Calculated properties

[r²SCAN+U, at 0 K, by one route] LiNbO3-type ScFeO3 in R3c, no. 161: spontaneous polarisation = 103.6 μC/cm²